First-principles data

## diffusion of the interstitial O along the (211) twin boundary in C11b WSi2
r2SCAN results
remark: not checked against measurements
segregation energy relative to the same defect in bulk WSi2 (negative = favourable): -2.36 eV